Task: estimate the DFT (r2SCAN) result for AlBa₂Sn₂ in Ibam, No. 72.
Answer: color coordinate L* 69, CIE a* 0.00, color parameter b* 0.00 and CIELAB chroma 0.00